Simulation summary

At the LAK on r2SCAN geometries level, an O atom (bonded to 1 In, 1 Ga and 1 Zn; 3.23 Å from the defect) at an O vacancy holding one H (charge -1; as H on metal; the missing O was bonded to 2 In and 2 Zn; nearest metals In at 2.0 Å, Zn at 2.0 Å, In at 2.5 Å, Zn at 2.8 Å and Ga at 3.6 Å) in amorphous InGaZnO4 (remark: such values missed their lab check; a learned potential made the glass; it may ionize in a larger cell; metals trap two of the electrons, and in HSE06 such forms are almost never as stable as charge +1) shows a NQCC C_Q for ¹⁷O of 4.87 MHz. According to HSE06 ΔSCF on r2SCAN+rVV10 geometries, an N atom (in C6H18HfN3; bonded to 2 C and Hf; one of 2 alike) of the adsorbed product of the step O-Hf(NEtMe)3* + NH3 → O-Hf(NH2)(NEtMe)2* + HNEtMe (earlier: Hf(NEtMe)4 binds at O-H and loses NEtMe as HNEtMe) on α-cristobalite SiO2(101) with 4.9 single silanols per nm² (coverage 0.61 per nm²) (remark: its lab check passed, but had no case like this; the product may have lower forms) has a N 1s core-electron binding energy (CEBE) from the adsorbate-free substrate's vacuum level on a scale anchored to one measured line of 402.89 eV.